DFT results

| crystal | symmetry | functional | remark | magnetic moment per atom [μ_B/atom] |
|---|---|---|---|---|
| cesium tungsten molybdenum oxide Cs₆W₂MoO₁₂ | C2/c | r2SCAN | - | 0.00 |
| scandium gold mercury nitride Sc₃AuHg₂N₂ | P3̄m1 | r2SCAN+rVV10 | - | 0.00 |
| intermetallic Rh₂TlPb | Fm3̄m | r2SCAN | the magnetic order is undecided | 0.14 |
| lanthanum ruthenium germanide LaRuGe | P4/nmm | r2SCAN | - | 0.00 |
| lithium niobium nitride Li₂NbN₂ | P3̄m1 | r2SCAN | - | 0.00 |
| Na6SnAs | P321 | r2SCAN | - | 0.00 |
| monoclinic lanthanum vanadate | - | r2SCAN | - | 0.00 |
| Li₂CrO₂F | P6₃/mmc | r2SCAN+U | - | 0.00 |
| titanium aluminum nitride Ti₃AlN | P6₃/mmc | PBE | - | 0.00 |
| Hf₂SeBr₅ | Cm | rev-vdW-DF2 | - | 0.12 |
| calcium platinum zinc germanide Ca₂PtZnGe₂ | P6̄m2 | r2SCAN+rVV10 | the magnetic order is undecided | 0.05 |
| Cd(HCO2)2 | Pnnm | r2SCAN | - | 0.00 |
| CuInGe₂P₄ | Pc | r2SCAN | - | 0.00 |
| rubidium bismuth oxide Rb₃BiO₄ | Pmn2₁ | r2SCAN+rVV10 | - | 0.00 |
| cadmium thallium antimonide CdTl₂Sb | P4/nmm | r2SCAN | - | 0.00 |
| intermetallic La₂Mg | P3̄m1 | r2SCAN | - | 0.00 |
| intermetallic LiPt₂Cu | R3m | r2SCAN | - | 0.00 |
| KGa2H2Te | Cm | r2SCAN | - | 0.00 |
| strontium calcium antimonide SrCa₂Sb₂ | P3̄m1 | r2SCAN+rVV10 | - | 0.00 |
| intermetallic ThZnGa | Immm | r2SCAN+rVV10 | - | 0.10 |
| AcHO | R3̄m | r2SCAN+rVV10 | - | 0.00 |
| yttrium thorium selenide YThSe₂ | R3̄m | r2SCAN | the magnetic order is undecided | 0.00 |
| niobium oxide dichloride | C2 | vdW-DF-cx | - | 0.00 |
| ZrFe2Si2 | I4/mmm | r2SCAN | - | 0.00 |